At the DFT-LDA level, tetragonal ZrO2:Y,V (P42/nmc, 3.12% Y and 3.12% V relative to all cations) (stress-free, one quasi-random Zr30YVO64 cell) (remark: not checked against measurements) shows a mean electronic dielectric constant of 5.64.
At the DFT-LDA level, tetragonal (P42/nmc) Hf0.25Zr0.75O2 with uncompensated vacancies on 4.69% of the O sites (stress-free, one quasi-random Zr24Hf8O61 cell) (remark: not checked against measurements) shows a mean electronic dielectric constant of 6.63.
According to DFT-LDA, polar orthorhombic (Pca21) Hf0.5Zr0.5O2 with Gd on 6.25% of the cation sites, Ce on 3.12% of the cation sites and compensating vacancies on 1.56% of the O sites (stress-free, one quasi-random Zr15Hf14Gd2CeO63 cell) (remark: not checked against measurements) has a mean electronic dielectric constant of 5.36.
According to HSE06 hybrid DFT, strontium-doped tetragonal ZrO2 (P42/nmc) with a dopant cation fraction of 6.25%, compensating oxygen vacancies at a site fraction of 3.12% and the dopants filling neighboring cation planes one by one along the polar phase's c direction (stress-free, Zr30Sr2O62 cell) (remark: not checked against measurements; the tetragonal cell is distorted, and is tetragonal only on average) has a mean electronic dielectric constant of 4.59.